Calculated properties

* CuCNTe (R3m): DFT-PBEsol lowest zone-center optical phonon frequency (negative if imaginary) 114.3 cm^-1, ⟨ε∞⟩ 5.459, direction-averaged n(0) 2.337
* KLiNb2O6 (R3): SevenNet-0 (machine-learned potential) second-order elastic constant C11 94.96 GPa, second-order elastic constant C12 52.60 GPa, second-order elastic constant C13 25.24 GPa, second-order elastic constant C33 156.6 GPa, second-order elastic constant C44 -92.57 GPa
* hafnium diselenide (HfSe2), 2D sheet, +1.6% in-plane biaxial strain: DFT-r2SCAN conduction band minimum below the vacuum level 4.87 eV
* GeSi3C6 (R3m), at 4 gigapascals: GFN1-xTB (tight binding) calculated energy band gap 0.00 eV